Calculated properties

Crystal & Space group & Case & Method & Remark & ΔE$_{sub}$ [eV] \\
\hline
Zr$_2$TaNb$_3$N$_6$ & No. 6 & P-on-N substitution (PN) (next to 3 Nb and 3 Zr), 1 in every 12 substituted & SG4 & doubtful: it includes the strain energy of another functional's geometry & 3.42 \\
BaY2O4 & Fd-3m & Cs substituting for Ba, 1 in 8 & LDA & - & 4.99 \\
Ba2TiO4 & P21/c & Ca substituting for Ba (8-fold site), 1 in 8 & MACE-MPA-0 (machine-learned potential) & - & 0.17 \\
zinc orthosilicate-V & No. 74 & Se-on-O substitution (SeO) (site 1 of 4), 1 in every 16 substituted & LDA & doubtful: it includes the strain energy of another functional's geometry & 6.31 \\
chalcopyrite silver aluminium telluride & - & Na-on-Ag substitution (NaAg), 1 in every 8 substituted & r2SCAN+rVV10 & - & -1.33 \\
InGa3P2As2 & Amm2 & Se substituting for As, 1 in 8 & mBEEF & doubtful: it includes the strain energy of another functional's geometry & 0.65 \\
ordered Mg$_{0.75}$Zn$_{0.25}$O & No. 8 & Li-on-Mg substitution (LiMg) (site 1 of 3), 1 in every 12 substituted & MACE-MPA-0 (machine-learned potential) & - & 2.26 \\
Cr3Ir & Pm-3n & Pt substituting for Ir, 1 in 8 & r2SCAN & - & 0.28 \\
TiOsRuSi & No. 216 & Ga-on-Si substitution (GaSi), 1 in every 8 substituted & LDA & doubtful: it includes the strain energy of another functional's geometry & 0.96 \\
LaScRhSi$_2$ & No. 119 & Sn-on-Si substitution (SnSi), 1 in every 10 substituted & r2SCAN & - & 0.56 \\
MgCdSi$_2$P$_4$ & No. 82 & Ge-on-Si substitution (GeSi) (site 1 of 2), 1 in every 8 substituted & r2SCAN & - & 0.51 \\
TiNbCo$_4$Al$_2$ & No. 115 & Zr-on-Nb substitution (ZrNb), 1 in every 4 substituted & vdW-DF-cx & doubtful: it includes the strain energy of another functional's geometry & -0.45 \\